Calculated properties

According to r2SCAN+rVV10, a random alloy of MgZnTe (Mg content 50%) in No. 186 has a volume per atom of 30.7 A^3/atom.
According to r2SCAN+rVV10 with HSE06 band edges, a Ge vacancy (V_Ge) in Ba2GeAs2 in No. 14 (Δμ at the growth limit of lowest defect ΔH_f) has a defect formation energy of the +2 charge state for E_F at the valence band edge of 0.58 eV, a defect formation energy of the 0 charge state for E_F at the valence band edge of 1.32 eV, a defect formation energy of the -2 charge state for E_F at the valence band edge of 2.67 eV, a defect formation energy of the -3 charge state for E_F at the valence band edge of 3.66 eV and a defect formation energy of the -4 charge state for E_F at the valence band edge of 4.87 eV.
According to r2SCAN+rVV10, the (100) facet of BeZn3Te4 in No. 215 (top layer a half-occupied layer of Zn, then 2 Te, from the bulk band edges) has an electron affinity χ of 2.84 eV.
According to r²SCAN, the (10-1) surface of Y2Co in C2/m (ending in Y over Y and Co) has a displacement of surface yttrium atoms away from the middle of the slab of -0.30 angstrom.
According to r²SCAN, a neutral Mn vacancy in orthorhombic Mn2B in Fddd (site 16f at 0.12 0.29 0.12, Mn-rich) has an unrelaxed defect formation energy of 2.82 eV and a net moment change of 5.8 μB.
According to r²SCAN, the (001) surface of BaNiSn3 in I4mm (ending in Ba over Sn) has a workfunction of 2.08 eV.
At the r2SCAN+rVV10 level, Hg2ZnF8 in P-1 shows a formation energy of -1.64 eV atom⁻¹.
According to r²SCAN, the (10-11) surface of La2RhAl3 in P63/mmc (ending in Al over Rh) has a workfunction of 3.43 eV.
According to r2SCAN+rVV10, ZrTeS4 in C2/m has an electron affinity of the monolayer of 4.78 eV, a vertical distance between the top and bottom atoms of a layer of 2.95 angstrom, a layer strain upon isolation from the bulk of 0.0 %, a bulk layer spacing d of 5.85 angstrom and a minimum interlayer atom–atom distance of 3.58 angstrom.
At the r²SCAN level, the (0001) facet of molybdenum phosphide in No. 187 (top layer a half-occupied layer of P, then Mo) shows a displacement of surface phosphorus atoms away from the middle of the slab of -0.10 angstrom.
At the r2SCAN+rVV10 level, the (210) facet of ordered Ga0.25Al0.75Sb in No. 215 (top layer a half-occupied layer of GaAl, then 2 Sb, from the bulk band edges) shows an electron affinity χ of 4.10 eV.
According to r2SCAN+rVV10 with HSE06 band edges, P on Si's site in Mg2SnSiAs4 in I-4 has a ZPL energy for hole capture by the 0 charge state of 1.41 eV, a structural relaxation energy after a defect of charge 0 captures a hole of 0.19 eV, an average vibrational quantum for hole capture by a center of charge 0 of 26 meV, a lower limit of the Huang-Rhys parameter for hole capture at q = 0 of 7.4, a ΔE_b (classical, nonradiative hole capture, q = 0) of 1.91 eV and an emission peak energy for radiative hole capture in charge state 0 of 1.21 eV.